[r2SCAN] Si: silicon with 2 Na and 1 H added, and 1 Si removed, in charge state −1, structure 91fd56: energy relative to the initial configuration = -0.86 eV